Compound & Symmetry & Method & Result & expt. \\
\hline
CaAl9HfO15(BO3) & P63/m & Boltzmann equation in r2SCAN & wave-like tunneling fraction of the lattice thermal conductivity at 300 K from the Boltzmann transport equation with r2SCAN 19.30 %; max/min LTC anisotropy at 300 K (DFT-r2SCAN + BTE) 1.91; smallest eigenvalue of the κ_L tensor at 300 K (r2SCAN-BTE) 4.13 W/(m·K); mean phonon Γ/ω (r2SCAN, 300 K) 1.3 %; κ_l,avg at T = 300 K (r²SCAN) 5.38 W/(m·K) & - \\
Al1 Cu1 Se1 Te1 & Cc & Boltzmann equation in r2SCAN & wave-like tunneling fraction of the lattice thermal conductivity at 300 K from the Boltzmann transport equation with r2SCAN 1.26 %; max/min LTC anisotropy at 300 K (DFT-r2SCAN + BTE) 1.17; smallest eigenvalue of the κ_L tensor at 300 K (r2SCAN-BTE) 6.19 W/(m·K); mean ratio of phonon line width to phonon frequency at 300 K (DFT-BTE, r2SCAN) 1.55 %; κ_l,avg at T = 300 K (r²SCAN) 6.66 W/(m·K) & - \\
Cs1 Cu3 S3 & Pm3̄n & Boltzmann equation in r2SCAN & wave-like tunneling fraction of the lattice thermal conductivity at 300 K from the Boltzmann transport equation with r2SCAN 4.70 %; mean ratio of phonon line width to phonon frequency at 300 K (DFT-BTE, r2SCAN) 3.51 % & - \\
geikielite (MgTiO₃) & - & Boltzmann equation in r2SCAN & wave-like tunneling fraction of the lattice thermal conductivity at 300 K from the Boltzmann transport equation with r2SCAN 4.69 %; max/min LTC anisotropy at 300 K (DFT-r2SCAN + BTE) 1.08; smallest eigenvalue of the κ_L tensor at 300 K (r2SCAN-BTE) 11.35 W/(m·K); mean ratio of phonon line width to phonon frequency at 300 K (DFT-BTE, r2SCAN) 1.77 %; κ_l,avg at T = 300 K (r²SCAN) 12.0 W/(m·K) & thermal conductivity = 6.7 W/(m K) (ceramic, 298 K, 1.7% porosity) \\
Ba1 Cu1 Te3 Y1 & Cmcm & Boltzmann equation in r2SCAN+rVV10 & wave-like tunneling fraction of the lattice thermal conductivity at 300 K from the Boltzmann transport equation with r2SCAN 8.83 %; max/min LTC anisotropy at 300 K (DFT-r2SCAN + BTE) 2.54; smallest eigenvalue of the κ_L tensor at 300 K (r2SCAN-BTE) 1.00 W/(m·K); mean ratio of phonon line width to phonon frequency at 300 K (DFT-BTE, r2SCAN) 2.62 %; isotropic average of the lattice thermal conductivity tensor at 300 K (Boltzmann transport, r2SCAN meta-GGA) 1.62 W/(m·K) & - \\
Ca5 Ga6 O14 & Cmc2₁ & Boltzmann equation in r2SCAN & wave-like tunneling fraction of the lattice thermal conductivity at 300 K from the Boltzmann transport equation with r2SCAN 32.82 %; mean phonon Γ/ω (r2SCAN, 300 K) 3.0 % & - \\
Ba1 Co1 O6 Te1 & P312 & Boltzmann equation in r2SCAN & wave-like tunneling fraction of the lattice thermal conductivity at 300 K from the Boltzmann transport equation with r2SCAN 13.11 %; mean ratio of phonon line width to phonon frequency at 300 K (DFT-BTE, r2SCAN) 5.14 % & - \\
Sr2ErBiO6 & P21/c & Boltzmann equation in r2SCAN & wave-like tunneling fraction of the lattice thermal conductivity at 300 K from the Boltzmann transport equation with r2SCAN 11.00 %; max/min LTC anisotropy at 300 K (DFT-r2SCAN + BTE) 1.13; smallest eigenvalue of the κ_L tensor at 300 K (r2SCAN-BTE) 3.64 W/(m·K); mean ratio of phonon line width to phonon frequency at 300 K (DFT-BTE, r2SCAN) 2.80 %; κ_l,avg at T = 300 K (r²SCAN) 3.88 W/(m·K) & - \\
X2-Lu2SiO5 & C2/c & Boltzmann equation in r2SCAN & wave-like tunneling fraction of the lattice thermal conductivity at 300 K from the Boltzmann transport equation with r2SCAN 10.96 %; max/min LTC anisotropy at 300 K (DFT-r2SCAN + BTE) 1.16; smallest eigenvalue of the κ_L tensor at 300 K (r2SCAN-BTE) 3.20 W/(m·K); mean ratio of phonon line width to phonon frequency at 300 K (DFT-BTE, r2SCAN) 1.83 %; κ_l,avg at T = 300 K (r²SCAN) 3.53 W/(m·K) & thermal conductivity = 5.3 W/(m K) (monoclinic C, single crystal) \\
Ca2 O5 U1 & C2/c & Boltzmann equation in r2SCAN & wave-like tunneling fraction of the lattice thermal conductivity at 300 K from the Boltzmann transport equation with r2SCAN 9.52 %; max/min LTC anisotropy at 300 K (DFT-r2SCAN + BTE) 1.37; κ_lat along the lowest-conductivity axis (T = 300 K, r²SCAN) 3.87 W/(m·K); mean ratio of phonon line width to phonon frequency at 300 K (DFT-BTE, r2SCAN) 2.35 %; isotropic average of the lattice thermal conductivity tensor at 300 K (Boltzmann transport, r2SCAN meta-GGA) 4.49 W/(m·K) & - \\
As2 Ca1 O6 & P3̄1m & Boltzmann equation in r2SCAN+rVV10 & wave-like tunneling fraction of the lattice thermal conductivity at 300 K from the Boltzmann transport equation with r2SCAN 1.73 %; max/min LTC anisotropy at 300 K (DFT-r2SCAN + BTE) 2.62; smallest eigenvalue of the κ_L tensor at 300 K (r2SCAN-BTE) 8.82 W/(m·K); mean relative phonon linewidth at 300 K (dispersion-corrected r2SCAN) 0.8 %; average κ_lat (r2SCAN+vdW, 300 K) 18.37 W/(m·K) & - \\
Gd4 Mo4 O11 & Pbam & Boltzmann equation in r2SCAN & wave-like tunneling fraction of the lattice thermal conductivity at 300 K from the Boltzmann transport equation with r2SCAN 6.49 %; mean phonon Γ/ω (r2SCAN, 300 K) 0.9 % & - \\
Cs1 Gd1 S4 & P4/nbm & Boltzmann equation in r2SCAN & wave-like tunneling fraction of the lattice thermal conductivity at 300 K from the Boltzmann transport equation with r2SCAN 5.00 %; mean phonon Γ/ω (r2SCAN, 300 K) 2.0 % & - \\
Al1 Cd1 S1 Sb1 & R3m & Boltzmann equation in r2SCAN+rVV10 & wave-like tunneling fraction of the lattice thermal conductivity at 300 K from the Boltzmann transport equation with r2SCAN 0.59 %; max/min LTC anisotropy at 300 K (DFT-r2SCAN + BTE) 1.20; smallest eigenvalue of the κ_L tensor at 300 K (r2SCAN-BTE) 8.73 W/(m·K); mean ratio of phonon line width to phonon frequency at 300 K (DFT-BTE, r2SCAN) 1.13 %; isotropic average of the lattice thermal conductivity tensor at 300 K (Boltzmann transport, r2SCAN meta-GGA) 9.90 W/(m·K) & - \\
ordered Hg₀.₂Cd₀.₈Te & R3m & Boltzmann equation in r2SCAN+rVV10 & wave-like tunneling fraction of the lattice thermal conductivity at 300 K from the Boltzmann transport equation with r2SCAN 7.63 %; max/min LTC anisotropy at 300 K (DFT-r2SCAN + BTE) 1.52; smallest eigenvalue of the κ_L tensor at 300 K (r2SCAN-BTE) 1.02 W/(m·K); mean ratio of phonon line width to phonon frequency at 300 K (DFT-BTE, r2SCAN) 4.55 %; isotropic average of the lattice thermal conductivity tensor at 300 K (Boltzmann transport, r2SCAN meta-GGA) 1.38 W/(m·K) & - \\
Cs1 Ga1 Se3 & P2₁/c & Boltzmann equation in r2SCAN+rVV10 & wave-like tunneling fraction of the lattice thermal conductivity at 300 K from the Boltzmann transport equation with r2SCAN 24.59 %; max/min LTC anisotropy at 300 K (DFT-r2SCAN + BTE) 1.52; smallest eigenvalue of the κ_L tensor at 300 K (r2SCAN-BTE) 0.31 W/(m·K); mean ratio of phonon line width to phonon frequency at 300 K (DFT-BTE, r2SCAN) 4.10 %; isotropic average of the lattice thermal conductivity tensor at 300 K (Boltzmann transport, r2SCAN meta-GGA) 0.38 W/(m·K) & - \\